{"compound": "GeO6TeZn", "space_group": "P-31c", "method": "hybrid DFT (HSE06)", "calculated smallest direct band-gap energy Eg,dir [eV]": 4.09, "calculated E_gap with SO coupling [eV]": 3.95, "calculated Eg^dir (with SOC) [eV]": 4.10}
{"compound": "SeTe3Y4", "space_group": "R-3m", "method": "r2SCAN+rVV10", "lightness (L*)": 63, "CIELAB a*": 15, "b*": 31, "metric chroma C*ab": 35}
{"compound": "MgO6RuSb", "space_group": "P42nm", "method": "DFT (r2SCAN)", "abs(m_spin) on Ru (SOC) [μB]": 1.55}
{"compound": "Br6CaKU", "space_group": "P-31c", "method": "r2SCAN+U", "electric field gradient Vzz at K [×10²¹ V/m²]": 0.014, "electric field gradient asymmetry η at the potassium nucleus": 0.00, "magnitude of CQ(K) [MHz]": 0.021, "highest nuclear quadrupole resonance frequency of potassium [MHz]": 0.010, "electric field gradient Vzz at Ca [×10²¹ V/m²]": 0.088, "electric field gradient asymmetry η at the calcium nucleus": 0.00}